DFT results

compound & system & functional & remark & height of its centre of mass above the sheet's mid-plane [Å] & lateral distance of its centre of mass from the defect's centre [Å] & acute angle between the molecule's axis and the sheet's normal [degrees] & Bader charge of the molecule [e] & shortest distance from the molecule's H to the sheet's Mo [Å] & shortest distance from the molecule's H to the sheet's Se [Å] \\
\hline
one H2 molecule on free-standing monolayer 1H-MoSe2 with a vacancy of one Mo and three of its Se neighbours (cut from the upper face) & weakly bound on the upper side, at its physisorption minimum & r2SCAN+rVV10 & the defect has reconstructed, with an atom moved to another site; the molecule can also react with the sheet & 3.36 & 1.96 & 23 & -0.01 & 3.72 & 3.44 \\